Computed values

HISS run on interstitial H near the a-HfO2/a-SiO2 interface, on the a-SiO2 side, 0.7 Å from interface 2, bonds: 1 O at charge +1, 1 Hf at charge -1, Fermi level at the valence band maximum of a-HfO2, chemical potential from H2 molecules (remark: one site in one model; its depth differs with its charge; not checked against measurements) finished: E_form(q = +1) = -3.82 eV, E_form(q = -1) = 4.96 eV
r2SCAN+rVV10 run on cubic zinc telluride, substitutional Sn impurity at the Zn site (Sn_Zn) finished: N_unpaired (q = +2) = 0.0, N_unpaired (q = +1) = 1, N_unpaired (q = 0) = 0.0, N_unpaired (q = -2) = 0.0, Sn site-projected magnetic moment inside the PAW augmentation sphere, defect charge +1 = 0.15 Bohr magnetons